First-principles data

| compound | symmetry | system | functional | remark | CBM effective mass [mₑ] |
|---|---|---|---|---|---|
| HfTi3O8 | C222, #21 | +1.5% uniaxial strain parallel to [100] | GFN1-xTB (tight binding) | doubtful | 1.21 |